Computed values

r²SCAN run on AuBa2Se (Cmcm), (001)-oriented surface, 11.8 Å film finished: density of states within about 0.2 eV of the Fermi energy = 0.655 states/eV per atom